Simulation summary

SnGe (110) [#216], 10.8 Å thick hydrogen-passivated film | MS2 | CBM depth below vacuum 3.85 eV
zinc-blende InSb [F-43m], (110) surface, 11.5 Å film | DFT-PBEsol | CBM depth below vacuum 3.98 eV [expt.: electron affinity = 4.59 eV (single crystal, (110) face, photoelectric threshold minus gap)]
GaInAsSb [R3m], (11-20) surface, 8.6 Å film | DFT-PBE | CBM depth below vacuum 3.84 eV
InGaSSe, sheet | hybrid DFT (HSE06) (remark: doubtful) | CBM depth below vacuum 3.49 eV
ordoñezite (zinc antimonate), (001) surface, 18.7 Å thick film | HSE06@PBE | CBM depth below vacuum 6.10 eV
zinc blende gallium(III) nitride (110) [#216], 9.5 Å thick film | HSE06@PBE | CBM depth below vacuum 3.84 eV [expt.: GaN (P63mc): electron affinity = 4.1 eV]
SnPb3Se2Te2 (100) [#12], 21.6 Å thick film | DFT-PBEsol | CBM depth below vacuum 3.71 eV
boron nitride [#187], atomically thin sheet, 4-layer-thick film | HSE03 (remark: doubtful) | CBM depth below vacuum 1.11 eV [expt.: BN (cubic, F-43m): electron affinity = -0.3 eV]